| Formula | Symmetry | Case | Method | Remark | Result |
|---|---|---|---|---|---|
| TaNbMoWSe8 | No. 25 | - | GGA-PBE | doubtful: it includes the strain energy of another functional's geometry | formation energy -0.7 eV per atom |
| WSSe | No. 8 | ultrathin sheet, 2 layers | PBE+D3(BJ) | doubtful | electron affinity 3.8 eV |
| SnSiGe2 | No. 1 | neutral Si monovacancy (V_Si) (site 3 of 3), 24-atom cell | LDA | - | mean outward shift of the defect site's first shell of neighbours -0.537 Å; largest shift of a host atom 2.028 Å |
| rhombohedral LAO | - | Y substitutional on La (Y_La), 1 in 8 | SevenNet-l3i5 (machine-learned potential) | - | substitution energy 0.4 eV |
| Sb4Se3Te3 | No. 6 | P substitutional on Te (P_Te) (site 1 of 3), 1 in 12 | PBE+D3(BJ) | - | lattice constant a 7.172 Å; lattice constant b 4.110 Å; lattice constant c 9.933 Å; mean distance from the doped site to its 6 nearest neighbours 2.903 Å; change in volume per atom -2.243 % |
| CsGaS2-mC16 | - | neutral S monovacancy (V_S), 32-atom cell, from the pure elements | MACE-MPA-0 (machine-learned potential) | - | formation energy 2.4 eV |
| delta′-LiAl3 (111) | - | 4.6 Å film | GGA-PBEsol | - | calculated band gap 0.0 eV |
| ScGeSbTe4 | R3m | neutral Te vacancy (next to 3 Sb and 3 Sc), 28-atom cell, from the pure elements | PET-MAD-S 1.6 (machine-learned potential) | doubtful: it includes the strain energy of another functional's geometry | formation energy 2.8 eV |
| InGaBP3 | No. 156 | neutral antisite Ga on the P sublattice (Ga_P) (next to 3 B), 24-atom cell | GGA-PBEsol | - | mean outward shift of the defect site's first shell of neighbours 0.135 Å; largest shift of a host atom 0.138 Å |
| Ag5Hg | No. 156 | - | GGA-PBE | - | lattice constant a 3.016 Å; lattice constant c 28.61 Å |
| beta-magnesium sulfate | - | N substitutional on O (N_O) (site 2 of 3), 3.12% N | LDA | - | calculated widest gap near the Fermi level 4.433 eV; calculated gap between filled and empty levels 0.659 eV |
| C54 TiGe2 | Fddd | (001) surface, 10.9 Å film | GGA-PBE | - | work function 4.0 eV |
| ZrMoTeO8 | No. 156 | - | PBE+D3(BJ) | - | density 3.967 g/cm³; mean distance to the nearest neighbour 1.819 Å; lattice constant a 5.856 Å; lattice constant c 6.240 Å; mean distance from Mo to its 4 nearest neighbours 1.775 Å; mean distance from Te to its 4 nearest neighbours 1.830 Å |
| In2GaAs2Sb | P3m1 | (11-20) surface, 8.8 Å film | LDA | - | electron affinity 4.2 eV |
| Lu2AlGaB8 | Amm2 | - | r²SCAN | - | lattice constant a 3.557 Å; lattice constant b 9.245 Å; lattice constant c 7.257 Å |
| CoPtCu | No. 156 | Ag substitutional on Cu (Ag_Cu), 11.1% Ag | GGA-PBEsol | - | lattice constant a 2.649 Å; lattice constant c 6.305 Å; mean distance from the doped site to its 12 nearest neighbours 2.671 Å; change in volume per atom 1.377 % |